DFT results

NH2NH adsorbed on the Rh(111) surface with 1.9 preadsorbed acetylacetonate ligands per nm², 1.57 nm² cell, acac: acetylacetonate | rev-vdW-DF2 | nearest surface Rh distance from adsorbate N: 2.05 angstrom | maximum N–H bond distance in the adsorbate: 1.05 angstrom | intramolecular N–N bond length of the adsorbed species: 1.44 angstrom